DFT results

We ran HSE06-D3(BJ)//r²SCAN+rVV10 on the reaction O-[C3H9Si]* + Ru(EtCp)2 → O-Ru(EtCp)* + [C3H9Si]EtCp (Ru(EtCp)2 = bis(ethylcyclopentadienyl)ruthenium) at a full inhibitor layer of (dimethylamino)trimethylsilane (bound by SiMe3(NMe2) + H* → SiC3H9* + C2H7N; 3.9 per nm²) on amorphous Ta2O5 film surface with an areal OH density of 4.7/nm² (1.27 nm² cell) (remark: not checked against measurements; from a constrained structure, not a true saddle; one patch of a glass that a learned potential made; the slab has a lower form) and found that its apparent activation energy relative to the separated reactants is 5.85 eV. When the reaction Si-Si + HF → Si-F + H-Si of one molecule with one Si-Si bond in Si52N56H16 supercell representing Si-rich amorphous SiN:H with 13 at% H (at one 2.41 Å bond picked as typical, with the attacked Si bonded to 1 H, 2 N and 1 Si, and the leaving Si to 3 N and 1 Si at angles of 107°, 110° and 111° to the bond) is calculated with rev-vdW-DF2 on r²SCAN+rVV10 geometries (remark: barely checked against measurements; the glass is a bond-switching model; other bonds change too; probably about 0.2 eV too low, to judge by coupled cluster on molecules), the transition-state energy relative to the gas-phase molecule and pristine glass is 1.55 eV and the barrier height from the molecule's lowest-energy configuration adjacent to the bond is 1.55 eV. We ran rev-vdW-DF2//r²SCAN+rVV10 on the reaction O-H* + Hf(NMe2)4 → O-Hf(NMe2)3* + HNMe2 (Hf(NMe2)4 = tetrakis(dimethylamido)hafnium) at a full inhibitor layer of trimethoxy(propyl)silane (bound by Si(nPr)(OMe)3 + H* → SiC5H13O2* + CH4O; 2.8 per nm²) on amorphous SiO2 film surface with an areal OH density of 4.1/nm² (1.45 nm² cell) (remark: not checked against measurements; from a constrained structure, not a true saddle; one patch of a glass that a learned potential made; the slab has a lower form) and found that its apparent activation energy relative to the separated reactants is 2.05 eV and its activation energy from the adsorbed state is 2.68 eV. We ran rev-vdW-DF2//r²SCAN+rVV10 on the reaction N-H* + TiCl4 → N-TiCl3* + HCl at a full inhibitor layer of acetylacetone (enol) (bound by Hacac + NH2* → C5H7O2* + NH3; 3.4 per nm²), less one molecule per cell, on a-Si3N4 with 4.3 NH2/nm² and 4.3 NH/nm² (1.16 nm² cell) (remark: not checked against measurements; its edge-sharing tetrahedra may be unusually reactive; one patch of a glass that a learned potential made; the slab has a lower form) and found that its apparent activation energy relative to the separated reactants is 1.19 eV, its activation energy from the adsorbed state is 2.13 eV, its reaction energy before product desorption, relative to the separated reactants is 1.04 eV and its reaction energy including product desorption, relative to the separated reactants is 0.68 eV. We ran r²SCAN+rVV10 on the reaction Ru(tmm)(CO)3 → Ru(tmm)(CO)2* + CO* (Ru(tmm)(CO)3 = tricarbonyl(trimethylenemethane)ruthenium) at a full inhibitor layer of ethanol (bound by EtOH → C2H5O* + ½ H2; 4.7 per nm²) on Cu(111) (clean surface) (1.48 nm² cell) (remark: not checked against measurements; the inhibitors move aside, over an unknown barrier; the top may be a constrained point on the way into the layer) and found that its apparent activation energy relative to the separated reactants is 0.68 eV, its activation energy from the adsorbed state is 1.08 eV and its transition-state destabilization by the inhibitor (positive if raised), inhibited minus uninhibited surface at their respective best sites is 1.44 eV. We ran optB88-vdW//r²SCAN+rVV10 on the reaction HfCp2Cl2 → Hf(C5H5)2Cl* + Cl* (HfCp2Cl2 = dichlorobis(cyclopentadienyl)hafnium) at a full inhibitor layer of butanethiol (bound by BuSH → C4H9S* + ½ H2; 5.7 per nm²), less one molecule per cell, on Ru(0001) (clean surface) (1.57 nm² cell) (remark: not checked against measurements; its electronic state is in doubt) and found that its apparent activation energy relative to the separated reactants is 1.61 eV, its activation energy from the adsorbed state is 2.43 eV and its transition-state destabilization by the inhibitor (positive if raised), inhibited minus uninhibited surface at their respective best sites is 3.15 eV. When the reaction O-H* + MoO2Cl2 → O-MoO2Cl* + HCl at a full inhibitor layer of 3-hexyne (bound by hexyne + H* → C6H11*; 2.7 per nm²), less one molecule per cell, on OH-terminated a-MoO3 (4.1 OH/nm²) as a model for molybdenum native oxide (1.46 nm² cell) is calculated with rev-vdW-DF2//r²SCAN+rVV10 (remark: not checked against measurements; from a constrained structure, not a true saddle; one patch of a glass that a learned potential made; the products lie above the transition state), the apparent activation energy relative to the separated reactants is 0.16 eV and the transition-state destabilization by the inhibitor (positive if raised), inhibited minus uninhibited surface at their respective best sites is -0.01 eV. We ran optB88-vdW//r²SCAN+rVV10 on the reaction [C4H12NSi]* + Mo(NMe2)4 → NMe2* + [C4H12NSi]Mo(NMe2)3* (Mo(NMe2)4 = tetrakis(dimethylamido)molybdenum) at a full inhibitor layer of bis(dimethylamino)dimethylsilane (bound by SiMe2(NMe2)2 → SiC4H12N* + C2H6N*; 1.1 per nm²) on bare TiN(100) slab (1.78 nm² cell) (remark: not checked against measurements; a higher saddle may lie on the way; from a constrained structure, not a true saddle) and found that its apparent activation energy relative to the separated reactants is 3.33 eV.